{"formula": "Zn-substituted 4H-SiC (P63mc, 2.78% of Si atoms replaced, dopant density 1.3×10²¹ cm⁻³)", "case": "neutral dopant in a periodic supercell, hexagonal site with 4 C neighbors, undoped r2SCAN lattice parameters, 3m site symmetry, without SOC", "xc": "TASK on r²SCAN geometries", "remark": "not checked against measurements; another form is close in energy, and other methods may prefer it; its carriers are neither clearly free nor bound; the valence band edge is ill-defined", "shift on doping of the lowest level into which the valence band edge splits (majority spin) [eV]": -0.301, "spectral weight of the lowest level into which the valence band edge splits (majority spin) [%]": 36, "shift on doping of the second-lowest level into which the valence band edge splits (majority spin) [eV]": 0.199, "spectral weight of the second-lowest level into which the valence band edge splits (majority spin) [%]": 61}
{"formula": "P42/mnm phase of SnO2 containing 1.7×10²¹ selenium atoms per cm³ in place of 3.12% of its oxygen atoms", "case": "periodic array of neutral dopants, undoped r2SCAN lattice, site symmetry m, no SOC", "xc": "LAK on r²SCAN geometries", "remark": "not checked against measurements; another form is close in energy, and other methods may prefer it", "shift on doping of the lowest level into which the valence band edge splits [eV]": -0.146, "spectral weight of the lowest level into which the valence band edge splits [%]": 78, "shift on doping of the second-lowest level into which the valence band edge splits [eV]": 0.627, "spectral weight of the second-lowest level into which the valence band edge splits [%]": 8}
{"formula": "InAlP2 (P-4m2) with 3.12% of the P sites occupied by Ge (6.8×10²⁰ cm⁻³)", "case": "ordered alloy, periodically repeated neutral dopants, lattice constants fixed at the undoped r2SCAN values, no SOC", "xc": "TASK on r²SCAN geometries", "remark": "not checked against measurements; the valence band edge is ill-defined", "shift on doping of the lowest level into which the valence band edge splits (minority spin) [eV]": -0.227, "spectral weight of the lowest level into which the valence band edge splits (minority spin) [%]": 29, "shift on doping of the second-lowest level into which the valence band edge splits (minority spin) [eV]": 0.134, "spectral weight of the second-lowest level into which the valence band edge splits (minority spin) [%]": 45, "shift on doping of the third-lowest level into which the valence band edge splits (minority spin) [eV]": 0.668, "spectral weight of the third-lowest level into which the valence band edge splits (minority spin) [%]": 20}
{"formula": "InGaZnO4 (space group R3m) doped with 1.4×10²¹ cm⁻³ As on 11.1% of the Zn sites", "case": "crystal whose Ga and Zn sit in distinct layers, charge-neutral dopants in a periodic supercell, lattice of the undoped host from r2SCAN, local symmetry 1, spin-orbit omitted", "xc": "r2SCAN meta-GGA", "remark": "not checked against measurements; another form is close in energy, and other methods may prefer it", "shift on doping of the lowest level into which the valence band edge splits [eV]": -0.280, "spectral weight of the lowest level into which the valence band edge splits [%]": 12, "shift on doping of the second-lowest level into which the valence band edge splits [eV]": -0.047, "spectral weight of the second-lowest level into which the valence band edge splits [%]": 32, "shift on doping of the third-lowest level into which the valence band edge splits [eV]": 0.079, "spectral weight of the third-lowest level into which the valence band edge splits [%]": 22}
{"formula": "wurtzite CdSe (P63mc) with I on 1.39% of the Se sites (2.4×10²⁰ cm⁻³)", "case": "periodic array of neutral dopants, at the undoped r2SCAN+rVV10 lattice, no spin-orbit coupling", "xc": "TASK on r²SCAN geometries", "remark": "not checked against measurements", "shift on doping of the lowest level into which the valence band edge splits [eV]": -0.250, "spectral weight of the lowest level into which the valence band edge splits [%]": 8, "shift on doping of the second-lowest level into which the valence band edge splits [eV]": 0.003, "spectral weight of the second-lowest level into which the valence band edge splits [%]": 91}
{"formula": "ZnO:Sc (P6_3mc, N_Sc = 5.9×10²⁰ cm⁻³, substitutional on 1.39% of the Zn sublattice)", "case": "regularly spaced neutral dopants, constrained to the pristine r2SCAN cell, no SO coupling", "xc": "TASK on r²SCAN geometries", "remark": "not checked against measurements", "shift on doping of the lowest level into which the valence band edge splits [eV]": -0.280, "spectral weight of the lowest level into which the valence band edge splits [%]": 11, "shift on doping of the second-lowest level into which the valence band edge splits [eV]": 0.014, "spectral weight of the second-lowest level into which the valence band edge splits [%]": 84}
{"formula": "crystalline BP (F-43m) containing 3.12 O_P impurities per hundred P sites (1.3×10²¹ cm⁻³)", "case": "non-SOC calculation, ordered array of charge-neutral dopants, undoped r2SCAN cell parameters, dopant point group 3m", "xc": "TASK on r²SCAN geometries", "remark": "not checked against measurements", "shift on doping of the lowest level into which the valence band edge splits (majority spin) [eV]": -0.302, "spectral weight of the lowest level into which the valence band edge splits (majority spin) [%]": 17, "shift on doping of the second-lowest level into which the valence band edge splits (majority spin) [eV]": -0.150, "spectral weight of the second-lowest level into which the valence band edge splits (majority spin) [%]": 62, "shift on doping of the third-lowest level into which the valence band edge splits (majority spin) [eV]": 0.370, "spectral weight of the third-lowest level into which the valence band edge splits (majority spin) [%]": 14}
{"formula": "GaAs (F-43m) with Sn replacing 3.12% of the As atoms (6.9×10²⁰ cm⁻³)", "case": "regularly spaced neutral dopants, constrained to the pristine r2SCAN cell, no SO coupling", "xc": "HSE06 on r²SCAN geometries", "remark": "not checked against measurements", "shift on doping of the lowest level into which the valence band edge splits [eV]": -0.569, "spectral weight of the lowest level into which the valence band edge splits [%]": 18, "shift on doping of the second-lowest level into which the valence band edge splits [eV]": 0.248, "spectral weight of the second-lowest level into which the valence band edge splits [%]": 81}
{"formula": "MoSe2 (2H polytype, P63/mmc) containing 6.7×10²⁰ Hf atoms per cm³ on 4.17% of its Mo lattice sites", "case": "bulk layered material, ordered neutral dopants, lattice constants fixed at pristine r2SCAN+rVV10 values, SOC neglected", "xc": "r²SCAN on r²SCAN+rVV10 geometries", "remark": "not checked against measurements", "shift on doping of the lowest level into which the valence band edge splits [eV]": -0.546, "spectral weight of the lowest level into which the valence band edge splits [%]": 11, "shift on doping of the second-lowest level into which the valence band edge splits [eV]": 0.104, "spectral weight of the second-lowest level into which the valence band edge splits [%]": 87}
{"formula": "I-doped SnO2 (P42/mnm, 1.04% of O sites substituted, 5.7×10²⁰ cm⁻³)", "case": "periodic array of neutral dopants, undoped r2SCAN lattice, site symmetry m, no SOC", "xc": "TASK on r²SCAN geometries", "remark": "not checked against measurements; another form is close in energy, and other methods may prefer it", "shift on doping of the lowest level into which the valence band edge splits [eV]": -0.065, "spectral weight of the lowest level into which the valence band edge splits [%]": 67, "shift on doping of the second-lowest level into which the valence band edge splits [eV]": 0.001, "spectral weight of the second-lowest level into which the valence band edge splits [%]": 15, "shift on doping of the third-lowest level into which the valence band edge splits [eV]": 0.237, "spectral weight of the third-lowest level into which the valence band edge splits [%]": 11}
{"formula": "InGaZnO4 (space group R3m) doped with 1.4×10²¹ cm⁻³ P on 11.1% of the Zn sites", "case": "gallium and zinc occupying different crystal layers, neutral dopant superlattice, r2SCAN cell parameters of the undoped host, site symmetry m (C_s), SOC excluded", "xc": "HSE06 on r²SCAN geometries", "remark": "not checked against measurements; the host is distorted throughout the cell; another form is close in energy, and other methods may prefer it; the valence band edge is ill-defined", "shift on doping of the lowest level into which the valence band edge splits [eV]": -0.357, "spectral weight of the lowest level into which the valence band edge splits [%]": 8, "shift on doping of the second-lowest level into which the valence band edge splits [eV]": -0.207, "spectral weight of the second-lowest level into which the valence band edge splits [%]": 17, "shift on doping of the third-lowest level into which the valence band edge splits [eV]": 0.072, "spectral weight of the third-lowest level into which the valence band edge splits [%]": 18}
{"formula": "Zn2SnO4 (P4122) with Mo replacing 25% of the Sn atoms, i.e. 3.1×10²¹ Mo atoms per cm³", "case": "regularly spaced neutral dopants, constrained to the pristine r2SCAN cell, no SO coupling", "xc": "LAK on r²SCAN geometries", "remark": "not checked against measurements", "shift on doping of the lowest level into which the valence band edge splits (majority spin) [eV]": -0.193, "spectral weight of the lowest level into which the valence band edge splits (majority spin) [%]": 22, "shift on doping of the second-lowest level into which the valence band edge splits (majority spin) [eV]": 0.020, "spectral weight of the second-lowest level into which the valence band edge splits (majority spin) [%]": 71}
{"formula": "BP (F-43m) with Mg on 1.56% of the B sites (6.7×10²⁰ cm⁻³)", "case": "periodic array of neutral dopants, at the undoped r2SCAN lattice, no spin-orbit coupling", "xc": "HSE06 on r²SCAN geometries", "remark": "not checked against measurements; its carriers are neither clearly free nor bound; the valence band edge is ill-defined", "shift on doping of the lowest level into which the valence band edge splits [eV]": -0.406, "spectral weight of the lowest level into which the valence band edge splits [%]": 37, "shift on doping of the second-lowest level into which the valence band edge splits [eV]": 0.323, "spectral weight of the second-lowest level into which the valence band edge splits [%]": 61}
{"formula": "4H-SiC (P63mc) with Tl on 6.25% of the C sites (3.0×10²¹ cm⁻³)", "case": "periodic array of neutral dopants, site beside 4 Si (hexagonal), at the undoped r2SCAN lattice, site symmetry 3m, no spin-orbit coupling", "xc": "r2SCAN meta-GGA", "remark": "not checked against measurements; the structure may be peculiar to so small a cell; another form is close in energy, and other methods may prefer it", "shift on doping of the lowest level into which the valence band edge splits [eV]": -0.309, "spectral weight of the lowest level into which the valence band edge splits [%]": 71, "shift on doping of the second-lowest level into which the valence band edge splits [eV]": 3.768, "spectral weight of the second-lowest level into which the valence band edge splits [%]": 11}
{"formula": "Si3Ge (P-4m2) with Mg on 6.25% of the Ge sites (7.5×10²⁰ cm⁻³)", "case": "ordered alloy, periodic array of neutral dopants, at the undoped r2SCAN lattice, no spin-orbit coupling", "xc": "TASK on r²SCAN geometries", "remark": "not checked against measurements; its carriers are neither clearly free nor bound; the valence band edge is ill-defined", "shift on doping of the lowest level into which the valence band edge splits [eV]": -0.654, "spectral weight of the lowest level into which the valence band edge splits [%]": 23, "shift on doping of the second-lowest level into which the valence band edge splits [eV]": 0.307, "spectral weight of the second-lowest level into which the valence band edge splits [%]": 75}
{"formula": "heavily B-doped In2O3 (Ia-3) with 3.12% substitution on the In sublattice (9.5×10²⁰ cm⁻³)", "case": "r2SCAN cell dimensions of the dopant-free crystal, periodic neutral dopants on 6-coordinate sites with O ligands, local point group 1, spin-orbit effects excluded", "xc": "TASK on r²SCAN geometries", "remark": "not checked against measurements; another form is close in energy, and other methods may prefer it", "shift on doping of the lowest level into which the valence band edge splits [eV]": -0.174, "spectral weight of the lowest level into which the valence band edge splits [%]": 33, "shift on doping of the second-lowest level into which the valence band edge splits [eV]": 0.119, "spectral weight of the second-lowest level into which the valence band edge splits [%]": 38}
{"formula": "crystalline BAs (F-43m) containing 6.25 O_As impurities per hundred As sites (2.3×10²¹ cm⁻³)", "case": "neutral dopant superlattice, r2SCAN cell parameters of the undoped host, mm2 (C_2v) symmetry at the dopant, SOC excluded", "xc": "r2SCAN meta-GGA", "remark": "not checked against measurements; the valence band edge is ill-defined", "shift on doping of the lowest level into which the valence band edge splits (majority spin) [eV]": -0.406, "spectral weight of the lowest level into which the valence band edge splits (majority spin) [%]": 27, "shift on doping of the second-lowest level into which the valence band edge splits (majority spin) [eV]": -0.355, "spectral weight of the second-lowest level into which the valence band edge splits (majority spin) [%]": 14, "shift on doping of the third-lowest level into which the valence band edge splits (majority spin) [eV]": 0.158, "spectral weight of the third-lowest level into which the valence band edge splits (majority spin) [%]": 24}
{"formula": "La-substituted cubic SrTiO3 (Pm-3m) ([La] = 6.2×10²⁰ cm⁻³, 3.7% of Sr sites)", "case": "regularly spaced neutral dopants, constrained to the pristine r2SCAN cell, no SO coupling", "xc": "TASK on r²SCAN geometries", "remark": "not checked against measurements; forms that distort the whole host were lower", "shift on doping of the lowest level into which the valence band edge splits [eV]": -0.091, "spectral weight of the lowest level into which the valence band edge splits [%]": 11, "shift on doping of the second-lowest level into which the valence band edge splits [eV]": -0.030, "spectral weight of the second-lowest level into which the valence band edge splits [%]": 88}
{"formula": "2H-WSe2 (P63/mmc) with Zr on 4.17% of the W sites (6.7×10²⁰ cm⁻³)", "case": "bulk layered crystal, periodic array of neutral dopants, at the undoped r2SCAN+rVV10 lattice, no spin-orbit coupling", "xc": "HSE06 on r²SCAN+rVV10 geometries", "remark": "not checked against measurements; its carriers are neither clearly free nor bound; the valence band edge is ill-defined", "shift on doping of the lowest level into which the valence band edge splits [eV]": -0.547, "spectral weight of the lowest level into which the valence band edge splits [%]": 17, "shift on doping of the second-lowest level into which the valence band edge splits [eV]": 0.228, "spectral weight of the second-lowest level into which the valence band edge splits [%]": 81}
{"formula": "crystalline BAs (F-43m) containing 6.25 Mg_B impurities per hundred B sites (2.3×10²¹ cm⁻³)", "case": "regularly spaced neutral dopants, constrained to the pristine r2SCAN cell, no SO coupling", "xc": "r2SCAN meta-GGA", "remark": "not checked against measurements", "shift on doping of the lowest level into which the valence band edge splits [eV]": -1.206, "spectral weight of the lowest level into which the valence band edge splits [%]": 18, "shift on doping of the second-lowest level into which the valence band edge splits [eV]": 0.398, "spectral weight of the second-lowest level into which the valence band edge splits [%]": 77}
{"formula": "InAlP2 (P-4m2) with 3.12% of the P sites occupied by Si (6.8×10²⁰ cm⁻³)", "case": "ordered alloy, periodically repeated neutral dopants, lattice constants fixed at the undoped r2SCAN values, no SOC", "xc": "HSE06 on r²SCAN geometries", "remark": "not checked against measurements; the valence band edge is ill-defined", "shift on doping of the lowest level into which the valence band edge splits (minority spin) [eV]": -0.221, "spectral weight of the lowest level into which the valence band edge splits (minority spin) [%]": 28, "shift on doping of the second-lowest level into which the valence band edge splits (minority spin) [eV]": 0.096, "spectral weight of the second-lowest level into which the valence band edge splits (minority spin) [%]": 47, "shift on doping of the third-lowest level into which the valence band edge splits (minority spin) [eV]": 0.732, "spectral weight of the third-lowest level into which the valence band edge splits (minority spin) [%]": 21}
{"formula": "Tl-substituted 4H-SiC (P63mc, 6.25% of Si atoms replaced, dopant density 3.0×10²¹ cm⁻³)", "case": "neutral dopant in a periodic supercell, hexagonal site with 4 C neighbors, undoped r2SCAN lattice parameters, 3m site symmetry, without SOC", "xc": "TASK on r²SCAN geometries", "remark": "not checked against measurements; another form is close in energy, and other methods may prefer it; its carriers are neither clearly free nor bound; the valence band edge is ill-defined", "shift on doping of the lowest level into which the valence band edge splits (majority spin) [eV]": -0.306, "spectral weight of the lowest level into which the valence band edge splits (majority spin) [%]": 60, "shift on doping of the second-lowest level into which the valence band edge splits (majority spin) [eV]": 0.646, "spectral weight of the second-lowest level into which the valence band edge splits (majority spin) [%]": 29}
{"formula": "heavily Ta-doped In2O3 (Ia-3) with 1.56% substitution on the In sublattice (4.8×10²⁰ cm⁻³)", "case": "r2SCAN cell dimensions of the dopant-free crystal, periodic neutral dopants on 6-coordinate sites with O ligands, local point group 2, spin-orbit effects excluded", "xc": "LAK on r²SCAN geometries", "remark": "not checked against measurements; another form is close in energy, and other methods may prefer it", "shift on doping of the lowest level into which the valence band edge splits [eV]": -0.195, "spectral weight of the lowest level into which the valence band edge splits [%]": 20, "shift on doping of the second-lowest level into which the valence band edge splits [eV]": -0.002, "spectral weight of the second-lowest level into which the valence band edge splits [%]": 75}
{"formula": "4H-SiC (P63mc) with Be on 6.25% of the C sites (3.0×10²¹ cm⁻³)", "case": "periodic array of neutral dopants, site beside 4 Si (quasi-cubic), at the undoped r2SCAN lattice, site symmetry 3m, no spin-orbit coupling", "xc": "TASK on r²SCAN geometries", "remark": "not checked against measurements; another form is close in energy, and other methods may prefer it; the valence band edge is ill-defined", "shift on doping of the lowest level into which the valence band edge splits (majority spin) [eV]": -0.160, "spectral weight of the lowest level into which the valence band edge splits (majority spin) [%]": 66, "shift on doping of the second-lowest level into which the valence band edge splits (majority spin) [eV]": 2.258, "spectral weight of the second-lowest level into which the valence band edge splits (majority spin) [%]": 22}